Calculated properties

Crystal	Symmetry	Case	Theory	E_vac − E_CBM [eV]
InGeBr3	R-3	(10-11) facet, 12.2 Å slab	r²SCAN	3.4
AcZn2VN4	I-42m	(100) surface, 5.3 Å film	HSE06	3.8
Cs2NaScH6	Fm-3m	(110) facet, 9.4 Å slab	LDA+SOC	2.7
Hf3PtS8	P2/m	2D slab, 2-layer slab	TASK	5.0
CdHgSSe	P3m1	(11-20) facet, 6.4 Å slab	r²SCAN	4.2
Cu2HfS3	P2_1/m	(010) facet, 5.5 Å slab	PBEsol	5.0
Cs2CuAuI6	I4/mmm	(100) facet, 16.1 Å slab	HISS	4.9
Cd2Zn3S4Se	Imm2	(100) surface, 7.9 Å film	r²SCAN	3.8
Ti3Pt2NiGe3	P3m1	(11-20) surface, 8.2 Å film	LDA	4.1
Zn2SeTe	I-42d	(110) surface, 10.4 Å film	N12-SX	3.1
CdHfF6	Fm-3m	(001) facet, 4.2 Å slab	PBEsol	4.9
TiS2I2	C2/m	2D slab, 1-layer-thick film	LDA	5.3